With r2SCAN+rVV10, we obtain for C18H16BrNO2 (space group P-1) a modulus of the bromine nuclear quadrupole coupling e²Qq/h of 543 MHz and a max. NQR freq. (Br) of 272 MHz.

With r2SCAN+rVV10, we obtain for CdZnAsI (space group R3m, No. 160) a modulus of the iodine nuclear quadrupole coupling e²Qq/h of 6.44 MHz and a max. NQR freq. (I) of 1.93 MHz.

Calculations on NaInSe2 (space group R-3m) with r²SCAN yield a modulus of the indium nuclear quadrupole coupling e²Qq/h of 12.2 MHz, a max. NQR freq. (In) of 2.04 MHz, a Vzz at the Se nucleus of -4.70 ×10²¹ V/m² and a Se-site field-gradient asymmetry parameter of 0.00.

With r²SCAN, we obtain for La2ScIn (space group P4/mmm) a modulus of the scandium nuclear quadrupole coupling e²Qq/h of 1.76 MHz, a max. NQR freq. (Sc) of 0.377 MHz, a Vzz at the In nucleus of -0.36 ×10²¹ V/m², an In-site field-gradient asymmetry parameter of 0.00, a modulus of the indium nuclear quadrupole coupling e²Qq/h of 6.78 MHz and a max. NQR freq. (In) of 1.13 MHz.

Calculations on CsLi2Cd2Cl7 (space group I4/mmm) with r2SCAN+rVV10 yield a modulus of the lithium nuclear quadrupole coupling e²Qq/h of 0.038 MHz, a max. NQR freq. (Li) of 0.019 MHz, a Vzz at the Cd nucleus of -2.69 ×10²¹ V/m² and a Cd-site field-gradient asymmetry parameter of 0.00.

Calculations on LaAuZn2Ga (space group Imm2) with r²SCAN yield a modulus of the gallium nuclear quadrupole coupling e²Qq/h of 9.81 MHz and a max. NQR freq. (Ga) of 5.00 MHz.

Calculations on PdInBi (space group Cmcm, No. 63) with r2SCAN+rVV10 yield a modulus of the indium nuclear quadrupole coupling e²Qq/h of 110 MHz, a max. NQR freq. (In) of 17.1 MHz, a Vzz at the Bi nucleus of -22.1 ×10²¹ V/m², a Bi-site field-gradient asymmetry parameter of 0.58, a modulus of the bismuth nuclear quadrupole coupling e²Qq/h of 225 MHz and a max. NQR freq. (Bi) of 36.5 MHz.

With r2SCAN+rVV10, we obtain for BaAg2ZrS4 (space group I222, No. 23) a modulus of the sulfur nuclear quadrupole coupling e²Qq/h of 9.35 MHz and a max. NQR freq. (S) of 4.70 MHz.